Si(100)-(2×1), with one H on each dimer atom, C atom (in C5H9O2; bonded to 3 H and C; one of 2 alike) of reacted acetylacetone (enol) (turned into C5H9O2 (with H from the slab, on Si)), coverage 0.85 per nm²
functional: PBEsol ΔSCF on r2SCAN+rVV10 geometries
remark: not checked against measurements; other products may be lower
core-level shift of C 1s with respect to the C bonded to 3 H and C in gaseous acetylacetone, averaged over 2 such atoms: -1.83 eV

anatase TiO₂(001) surface hydroxylated with 4.7 singly coordinated (terminal) OH per nm², reaction OH* + HCOOH → O2CH* + H2O (surface group's replacement), 1.28 nm² cell
functional: r2SCAN+rVV10
Ti-O bond length of the newly formed bond in the product: 2.05 Å

gallium arsenide (GaAs) (space group F-43m), bismuth on the arsenic sublattice at the As-core Lomer dislocation, Burgers vector 1/2⟨110⟩, line along ⟨110⟩, glide plane (001), core structure: 5/7 ring, one defect per 16.0 Å of line
functional: dielectric-dependent r2SCAN hybrid on r2SCAN geometries
remark: the same calculation in r2SCAN missed its lab check in Si; the crystal between the cell's cores is strongly sheared
defect–dislocation binding energy for q = 0, positive for attraction: 0.60 eV

α-cristobalite SiO2(101) with 4.9 single silanols per nm², reaction O-Co(C5H5)* + iPrOH → O-Co(OiPr)* + CpH (co-reactant's ligand exchange; following O-H* + CoCp2 → O-Co(C5H5)* + CpH; the grafted Co is bonded to one O and one OH of the surface), 1.63 nm² cell
functional: r2SCAN+rVV10
remark: not checked against measurements; a second program differs on some of this step's energies; the reference surface isn't in its lowest form; the reference surface relaxed to a lower form
net reaction energy including product desorption, from separated reactants to separated products: 0.45 eV
reaction energy from separated reactants to adsorbed products, before desorption: -0.43 eV
desorption energy of the gaseous product: 0.88 eV